Calculations on the gas-phase dissociative ionization e⁻ + HfH(NMe2)2 → Hf(NMe2)2 + H⁺ + 2 e⁻ with B2GP-PLYP-D3(BJ)//ωB97X-D3(BJ) (remark: not checked against measurements) yield a thermochemical threshold Eth(0 K) of 16.48 eV.

With a collision-limit estimate on PBE0-D3(BJ), we obtain for the gas-phase reaction Hf(NMe2)3(iPr-amd) → Hf(NMe2)3 + iPr-amd (iPr-amd: N,N'-diisopropylacetamidinato) (remark: not checked against measurements) a maximum possible log10 k∞ at 200 °C, k∞ in s⁻¹ of -29.5, a maximum possible log10 k∞ at 300 °C, k∞ in s⁻¹ of -20.6 and a maximum possible log10 k∞ at 400 °C, k∞ in s⁻¹ of -14.4.

Calculations on SiCl3OH(a) → SiCl3(a) + OH(a) at the Si-terminated Mo5Si3(110) surface with r2SCAN+rVV10//rev-vdW-DF2 (remark: not checked against measurements) yield a surface reaction energy ΔE, each adsorbate in its own cell of -0.72 eV.

With PBE0-D3(BJ)//ωB97X-D3(BJ), we obtain for the gas-phase electron-impact dissociative ionization B(CF3)3 + e⁻ → B(CF3)2⁺ (rearranged) + CF3 + 2e⁻ (remark: not checked against measurements) a thermochemical threshold Eth(0 K) of 9.93 eV.

With r2SCAN+rVV10, we obtain for Ti-doped antipolar orthorhombic Pbca ZrO2 with 37.5% of the cation sites occupied by Ti (fully relaxed Zr20Ti12O64 supercell, one special quasi-random structure) (remark: not checked against measurements) a shortest pseudocubic lattice parameter of 4.899 Å, a median of the three pseudocubic lattice parameters of 4.980 Å and a longest pseudocubic axis of 5.150 Å.

With harmonic transition-state theory on r2SCAN+rVV10//rev-vdW-DF2, we obtain for H–I bond scission in HI* to give H* and I* on Si-terminated hexagonal MoSi2(10-11) (remark: the same calculation in rev-vdW-DF2 missed its lab check on barriers) a decadic logarithm of the forward rate coefficient in s⁻¹ at 200 °C of 11.9, a decadic logarithm of the forward rate coefficient in s⁻¹ at 300 °C of 11.9, a decadic logarithm of the forward rate coefficient in s⁻¹ at 400 °C of 11.9 and a common logarithm of the reaction probability per molecule striking the surface from the gas at 300 °C of -0.3.

Calculations on wurtzite-structure Al0.75Sc0.25N with 16.7% of its cation sites occupied by La ((0001) layer under equibiaxial strain of +3%, one Al28Sc12La8N48 special quasi-random cell, domain-wall-free polarity inversion through the h-BN-like layered structure) with LDA (remark: the same calculation in r2SCAN+rVV10 missed its lab check; real films switch at far lower fields) yield an ideal coercive field from the steepest point of the switching energy profile, forward of 15.9 MV/cm and an intrinsic coercive field from the maximum slope of the switching path, backward of 18.9 MV/cm.

With r2SCAN + T-matrix and Boltzmann transport, we obtain for a sodium-for-silicon substitution (Na_{Si}) in β-Si3N4 (P63/m, hexagonal) (charge -3, defect conc. 1E20 cm-3, w/o free-carrier scattering) (remark: this method missed its lab check on dopants that give free carriers; the defect's scattering is probably a little low; this method makes the pure crystal's conductivity far too high) an average defect scattering rate of 2 THz phonons from the force-constant difference alone of 4.4 ns⁻¹, an average defect scattering rate of 3 THz phonons from the force-constant difference alone of 82 ns⁻¹, an average defect scattering rate of 4 THz phonons from the force-constant difference alone of 240 ns⁻¹, an average defect scattering rate of 6 THz phonons from the force-constant difference alone of 290 ns⁻¹, an average defect scattering rate of 8 THz phonons from the force-constant difference alone of 220 ns⁻¹ and an average defect scattering rate of 12 THz phonons from the force-constant difference alone of 180 ns⁻¹.